| Formula | Case | Theory | Remark | Transition level above valence band of 4H-SiC (+1/0) [eV] |
|---|---|---|---|---|
| O-vacancy–H complex near the interface of SiO2 on the basal polar faces of 4H-SiC | 5.0 Å into the amorphous SiO2 from interface 1, the Si face, (0001), of 4H-SiC against SiO2 | HSE06 | one site in one model; this method missed its lab check | 1.74 |